DFT results

At the HISS level, the (110) surface of Zr-Zn-In compound Zr₃ZnIn₂ (P4/mmm) (6.5 Å film) shows an electronic density of states near the Fermi level (within about 0.2 eV) of 0.703 states/eV per atom. According to WC, the (100) surface of Ru-Pt-Ga compound Ru₂PtGa₃ (Cmmm) (8.4 Å film) has a calculated energy gap of 0.00 eV. According to PBEsol+D3(BJ), K₂HSBr (P2₁/m) has a direction-averaged hole mass m_h (harmonic mean) of 1.841 m0. At the DFT (PBEsol) level, the (110) surface of V-Au compound V₈Au (I4/mmm) (18.8 Å film) shows a surface energy per unit area of 3.28 J/m². According to HSEsol, tantalum incorporated on the strontium sublattice in tetragonal strontium hafnium oxide (1 in 8) has a calculated maximum gap around the Fermi energy of 3.614 eV, a calculated energy gap between occupied and unoccupied states of 1.544 eV, a total spin moment per cell of 3 μ_B and a largest local magnetic moment (spin contribution) of 1.875 μ_B. As measured, undoped SrHfO3 (cubic perovskite, Pm-3m) has a band gap of 6.1 eV. At the DFT (r2SCAN) level, a neutral molybdenum vacancy defect (site 1 of 2) in molybdenum vanadium telluride Mo₃VTe₈ (P6̄m2) (36-atom cell) (remark: doubtful: the moment doesn't fit the electron count, so bands are partly filled on this k-mesh) shows a total spin moment per cell of 4 μ_B and a largest local magnetic moment (spin contribution) of 1.246 μ_B. According to hybrid DFT (HSE06), the (112̄0) surface of BaSrPBr (R3m) (6.8 Å film) has a calculated min. direct gap of 1.286 eV. At the DFT (r2SCAN) level, silicon incorporated on the aluminum sublattice (site 2 of 5) in Nb-W-Al compound NbWAl₁₀ (P312) (1 in 40) shows a substitution energy E_sub of 0.30 eV. According to DFT (r2SCAN), a (110) slab of Y-Sc-Cu compound YScCu (about 12 Å thick (on the ordered crystal's own axes), with Pd for the outermost Cu) (remark: doubtful) has an E_vac − E_F of 3.19 eV. According to DFT (PBEsol), the (001) surface of scandium zirconium nitride Sc₂ZrN₃ (Immm) (14.3 Å film) has an E_vac − E_F of 2.37 eV. According to DFT (PBEsol), beryllium incorporated on the magnesium sublattice (site 2 of 2) in magnesium cadmium zinc sulfide Mg₂Cd₃Zn₃S₈ (Pm) (1 in 4) has a substitution energy E_sub of 1.03 eV. At the DFT (r2SCAN) level, a neutral platinum vacancy defect (next to 8 Pt and 4 W) in W-Pt-Ni compound WPt₆Ni (P4/mmm) (32-atom cell) shows an electronic density of states near the Fermi level (within about 0.4 eV) of 0.768 states/eV per atom, a spin polarisation near the Fermi level of -24.26 % and a largest local magnetic moment (spin contribution) of 1.043 μ_B. At the MACE-MPA-0 (machine-learned potential) level, a neutral Ge vacancy in Li2CdGe (Fm-3m) (32-atom cell, from the pure elements) shows an energy of formation of 0.87 eV. According to DFT (r2SCAN), the (010) surface of Y₆AsSb₅ (C2/m) (12.8 Å film) has an E_vac − E_F of 4.08 eV. At the DFT (LDA) level, germanium incorporated on the gold sublattice in AuCu I (25% Ge) shows an electronic density of states near the Fermi level (within about 0.4 eV) of 0.319 states/eV per atom. According to r²SCAN+rVV10, lead incorporated on the gallium sublattice (next to 1 As and 3 Sb) in In₅Ga₂AsSb₆ (Cm) (1 in 6) (remark: doubtful) has a substitution energy E_sub of 0.79 eV. At the DFT (LDA) level, H substituting for O (3-fold site) in YSeO3F (P21/c) (1 in 12) shows a calculated energy gap between occupied and unoccupied states of 0.300 eV. At the EAM (force field) level, the Ni-Ag-Cu compound NiAgCu₅ (R3m) shows a bulk elastic modulus of 121 GPa. At the vdW-DF2 level, the Mn-Co-Al compound Mn₂CoAl₃ (P4/mmm) shows an electronic density of states near the Fermi level (within about 0.4 eV) of 0.534 states/eV per atom, a spin polarisation near the Fermi level of -23.66 % and a largest local magnetic moment (spin contribution) of 2.253 μ_B. According to hybrid DFT (HSE06), the yttrium platinum silicide Y₂PtSi (Amm2) has an electronic density of states near the Fermi level (within about 0.4 eV) of 0.480 states/eV per atom. According to DFT (LDA), a neutral gallium vacancy defect (site 2 of 3) in gallium aluminum nitride Ga₃AlN₄ (R3m) (32-atom cell) (remark: doubtful: the moment doesn't fit the electron count, so bands are partly filled on this k-mesh) has a total spin moment per cell of 1.901 μ_B and a largest local magnetic moment (spin contribution) of 0.246 μ_B. According to DFT (PBEsol), Y3ScBiTe3 (Amm2) has an electronic density of states near the Fermi level (within about 0.4 eV) of 0.547 states/eV per atom, a polycrystalline shear modulus in the Voigt-Reuss-Hill approximation of 29.87 GPa, a VRH-averaged elastic modulus E of 77.96 GPa, a frequency of the highest optical mode at Γ in the computed cell of 185.5 cm^-1, an alloy formation enthalpy from the Cmmm parent compounds Sc₄BiTe₃ and Y₄BiTe₃ of 6.403 meV/atom and a Voigt-Reuss-Hill Poisson ratio ν_VRH of 0.305. At the DFT (r2SCAN) level, the (100) surface of Cr-Ru compound Cr₄Ru (I4/m) (12.8 Å film) shows a surface energy per unit area of 3.22 J/m². According to DFT (PBEsol), TiWCN (P3) has an electronic density of states near the Fermi level (within about 0.4 eV) of 0.345 states/eV per atom. According to PBEsol+DMFT, Bi substituting for Ti in B2 TiCo (Pm-3m) (1 in 16) has a largest screened d-shell local moment in the paramagnetic phase of 0.603 μ_B and a largest instantaneous d-shell magnetic moment of 1.626 μ_B. According to DFT (PBEsol), CeU₃B₃C₅ (Pmm2) has an average volume per atom of 11.6 Å³ per atom. According to DFT (LDA), the (100) surface of AgSbS₂ (silver antimony disulfide) (P2/c) (9.8 Å film) (remark: doubtful: it includes the strain energy of another functional's geometry) has a surface energy per unit area of 0.35 J/m². According to hybrid DFT (HSE06), SrMg6Ag2 (P4/mmm) has an electronic density of states near the Fermi level (within about 0.4 eV) of 0.346 states/eV per atom. According to BEEF-vdW, Ta3MoW4B4 (Amm2) has a calculated energy gap of 0.00 eV. At the DFT (r2SCAN) level, zinc incorporated on the gallium sublattice (next to 8 Ga, 2 La and 2 Sc) in La-Sc-Ga compound LaScGa₆ (P4/mmm) (1 in 24) (remark: doubtful: the cells may differ in a second way, such as a distortion that only some of them made, so their differences needn't come from the stated change) shows a lattice parameter a of 4.255 Å, a lattice parameter c of 8.638 Å and a ΔV_atom/V_atom of 0.234 %. At the hybrid DFT (HSE06) level, neutral gallium on the aluminum site in scandium gallium aluminum nitride ScGa₂AlN₄ (Amm2) (32-atom cell, from the pure elements) (remark: doubtful: it includes the strain energy of another functional's geometry) shows an energy of formation of 1.74 eV. According to DFT (LDA), a sheet of RhSeI (P21/m) (1 layer) has an ionization energy of 5.28 eV.